DFT results

| Compound | System | Theory | Remark | Energy relative to the mean O site, charge state +1 [eV] |
|---|---|---|---|---|
| interstitial hydrogen in amorphous indium tin zinc oxide (In:Sn:Zn = 4:1:1) | mean over O sites bonded to 3 In + 1 Sn | DFT (r2SCAN) | a learned potential made the glass; not checked against measurements | 0.24 |